Calculated properties

the gas-phase silylation Rh(CH2CHCH2)(CO)2 + SiH4 → Rh(SiH3)(CO)2 + CH3CHCH2 | r2SCAN-D4//ωB97X-D3(BJ) (remark: not checked against measurements) | enthalpy of reaction at 298 K: 66.9 kJ mol⁻¹
gas-phase reaction IrCp(chd) + NH3 → Ir(NH2)(chd) + CpH, chd: 1,3-cyclohexadiene | ωB97M(2)//PBE0-D3(BJ) (remark: not checked against measurements) | reaction enthalpy at 298 K: 213.5 kJ mol⁻¹
homogeneous gas reaction SiH₃CH₃ + OH → SiH₂CH₃ + H₂O (abstraction route) | PBE0-D3(BJ)//ωB97X-D3(BJ) | enthalpy of reaction at 298 K: -109.1 kJ mol⁻¹
gas-phase proton-transfer reaction AlH(CH₃)₂ + HCl → Al(CH₃)₂Cl + H₂ | PW6B95-D3(BJ)//ωB97X-D3(BJ) | enthalpy of reaction at 298 K: -162.4 kJ mol⁻¹
gas-phase reaction CH3CH2OH + cyclo[NHSiH2NHSiH2] → CH3CH2OSiH2NHSiH2NH2, second reactant: a molecular model of a silazane ring of two Si; surface modeled: silicon nitride | PW6B95-D3(BJ)//ωB97X-D3(BJ) (remark: not checked against measurements; a structure keeps a stray imaginary mode) | enthalpy of reaction at 298 K: -131.4 kJ mol⁻¹
gas-phase reaction VCl4 + HF → VFCl3 + HCl | PBE0-D3(BJ) (remark: not checked against measurements) | reaction enthalpy at 298 K: -6.9 kJ mol⁻¹ | reaction entropy at a temperature of 298 K and a pressure of 1 bar: 16 J/(mol K)
gas-phase reaction Ir(EtCp)(cod) → Ir(EtCp) + cod, cod: 1,5-cyclooctadiene | r2SCAN+rVV10//PBE0-D3(BJ) (remark: not checked against measurements) | reaction enthalpy at 298 K: 497.5 kJ mol⁻¹
gas-phase reaction H2O + cyclo[NHSiH2NHSiH2] → NH2SiH2NHSiH2OH, second reactant: a molecular model of a silazane ring of two Si; surface modeled: silicon nitride | CCSD(T)//ωB97X-D3(BJ) (remark: not checked against measurements; a structure keeps a stray imaginary mode) | enthalpy of reaction at 298 K: -133.7 kJ mol⁻¹